Calculated properties

Compound	Case	Functional	Remark	Result
bcc W	substitutional Al dopant	r2SCAN	the same calculation in PBEsol missed its lab check	principal value of the isotropic elastic dipole tensor, P (positive = expansive) -2.8 eV
intermediate in the aqueous cleavage of the Si-N bond of Si(NH2)3-NH2 (a cluster model of silicon nitride) by H2F3⁻	3 further explicit waters, etchant at 1 mol/L, associative path; at this point: adduct	ωB97M-V/SMD//B3LYP-D4	-	WBI(Si–N_leaving) 0.41; q_IAO(central Si) 1.77 e; IAO charge q(N) of the leaving atom -0.78 e; Si-F WBO (newly formed bond) 0.48
decomposition of SiHF3* into SiF3* and H* over the Mo/Si-terminated (110) facet of MoSi2 in its tetragonal phase	-	r2SCAN+rVV10//rev-vdW-DF2	not checked against measurements	reaction energy at infinite separation of the adsorbed species -0.03 eV
p(2×2)-O/Ir(111) (0.25 ML, fcc hollow)	surface Ir atom (bonded to H and 9 Ir, and to Si of the adsorbate; 1.1 Å below the adsorbate-free surface's top heavy atom; one of 3 alike) beside reacted trisilylamine (split into H4NSi3 (on Ir and O) and 5 × H (on Ir)), surface coverage 0.98 nm⁻²	r2SCAN+rVV10	other products may be lower	bond length d(Ir-H) 1.60 Å; d_min(Ir–Ir) 2.70 Å; Ir-Ir bond length (max) 2.83 Å; bond length between surface Ir and adsorbate Si 2.35 Å
gas-phase reaction CO2 → CO + O	-	rev-vdW-DF2//PBE0-D3(BJ)	not checked against measurements	ΔrH(298 K) 592.2 kJ mol⁻¹
dimerized Si(100)-(2×1) surface saturated with one H atom per dimer atom	reaction Si-H* + Si2H6 → Si-SiH3* + SiH4, at a gas pressure of 10 Pa, in a 1.18 nm² simulation cell	transition-state theory on ωB97M-V//r2SCAN+rVV10	r2SCAN+rVV10 missed its lab check on sticking probabilities	log₁₀ of the net reaction rate per surface site (s⁻¹) at 150 °C, side reactions ignored -24.7; log₁₀ of the net reaction rate per surface site (s⁻¹) at 250 °C, side reactions ignored -19.8; log₁₀ of the net reaction rate per surface site (s⁻¹) at 350 °C, side reactions ignored -16.4; log₁₀ of the net reaction rate per surface site (s⁻¹) at 450 °C, side reactions ignored -14.0
F-modified alpha-Al2O3(0001) carrying 15.3 bridging F per nm², after each of 0.7 O per nm² was replaced by 2 F	surface area of 1.37 nm² per cell	HSE06//r2SCAN+rVV10	a rebuilt layer, which a real surface needn't reach	Ev of the slab relative to E_vac -9.60 eV; absolute conduction band edge energy of the slab (vacuum scale) -1.66 eV
6-atom copper nucleus on the surface of monolayer WSe2	no chemical reaction with the support	HSE06+D3(BJ)//r2SCAN+rVV10	the same calculation in r2SCAN+rVV10 missed its lab check	energy of the heaped or upright form less the flat-lying form -0.14 eV
gas-phase dissociation Ti(NH2)2(NMe2)2⁻ → Ti(NH2)2(NMe2) + NMe2⁻	-	ωB97M-V//ωB97X-D3(BJ)	not checked against measurements	dissociation energy (T = 0 K) 3.06 eV
NMe3 adsorbed on amorphous SiO2 with 4.1 OH per nm²	coverage 0.69 per nm², reacted: C3H10N (with H from the surface, unbound)	HSE06-D3//r2SCAN+rVV10	the same calculation in r2SCAN+rVV10 missed its lab check; one small patch, and a learned potential made the glass; the surface is metastable, as it has a lower form; other products may be lower	reaction energy for chemisorption from the gas, with reaction at the surface (negative = exothermic) -1.23 eV
aqueous conversion of [Co(C4H3O6)(H2O)3]⁻ (octahedral, quartet, ligand bound by 1 alcohol O, 1 alcohol OH and 1 carboxyl O, protonated at coordinated alcohol O) to [Co(C4H4O6)(OH)(H2O)4]⁻ (octahedral, quartet, ligand bound by 1 carboxyl O, protonated at alcohol O ×2)	balanced by liquid water; ligand, in any protonation state: L-tartrate	ωB97M-V/SMD//B3LYP-D4 with no outer waters	not checked against measurements	ΔG° at 25 °C 22.1 kJ mol⁻¹
gaseous Rh(OH)⁺	quartet, cation of: hydroxorhodium	ωB97X-D3(BJ)	a ground state's spin is unsure	Hirshfeld atomic charge of Rh 0.98 e; OH group charge (Hirshfeld) 0.02 e; integrated spin density on the Rh atom (Hirshfeld partitioning) 2.42; Hirshfeld spin population of the OH ligand 0.58
the Σ41 (443)[1-10] symmetric tilt grain boundary in bcc Ta	-	PBEsol	the same calculation in r2SCAN missed its lab check; may depend on the cell's size	grain boundary formation energy 1.456 J/m^2
gaseous AsHCl2	name: dichloroarsine	PBE0-D3(BJ)//ωB97X-D3(BJ)	not checked against measurements	adiabatic ionization energy 9.92 eV; EA (adiabatic) 1.75 eV; vertical photodetachment energy of the anion 3.75 eV
a-Al2O3/a-InGaZn4O7 stack	In atom (bonded to 5 O at 2.04 to 2.40 Å; 6.6 Å into the amorphous InGaZn4O7 from the interface) in a stack	HSE06 ΔSCF	atoms' shifts narrowly missed their lab check; one small model of the interface	In 3d binding energy shift relative to the average inside the amorphous InGaZn4O7 0.07 eV
elementary step CH2CCC* → CH2C* + C2* on NiSi(111) with mixed Ni/Si termination	-	RPBE//rev-vdW-DF2	the surface itself rearranges; the barrier may be far too high, as the path may not begin at the reactant's lowest pose	activation energy from the adsorbed reactant 1.79 eV